Benchmark for BaPb (Cmcm)

Formation energy: calculated: GGA-PBEsol -0.617 eV/atom; PET-OMat-S (machine-learned potential) -0.591 eV/atom; GGA-PBE -0.61 eV/atom; r2SCAN+rVV10 -0.789 eV/atom; PET-MAD-S 1.6 (machine-learned potential) -0.808 eV/atom; the RPA on formation and cohesion (on r2SCAN's orbitals) -0.694 eV/atom; revPBE -0.666 eV/atom; r2SCAN meta-GGA -0.793 eV/atom | lab: -150 kJ/mol, or -0.7773 eV/atom (formation enthalpy); -36 kcal/mol, or -0.781 eV/atom (formation enthalpy, 298 K)